DFT results

Crystal; Method; Remark; k_edge per path for hopping along the step foot (T = 25 °C) [s⁻¹]; k_edge per path for hopping along the step foot (T = 100 °C) [s⁻¹]; k_edge per path for hopping along the step foot (T = 250 °C) [s⁻¹]; k_edge per path for hopping along the step foot (T = 400 °C) [s⁻¹]
individual Pd adatom at the Zn(0001) B-step with triangular microfacets; transition-state theory on PBEsol with r²SCAN+rVV10's prefactor; "the same calculation in r2SCAN+rVV10 missed its lab check on barriers; the adatom is metastable, as it's lower once it enters or rearranges the surface; the prefactor is assumed, and may be tenfold off"; 1.8e+09; 7.3e+09; 3.5e+10; 8.4e+10